Computed values

[PBEsol] FePt3 in P4/mmm, at 1.5 GPa: magnetic moment = 0.00 μB/atom [observed: FePt3 (disordered fcc, Fm-3m) at ambient pressure: saturation moment per atom 1 μB (disordered by cold working, low temperature)]
[LDA] NiZnO2 in R-3m, #166: magnetic moment = 0.45 μB/atom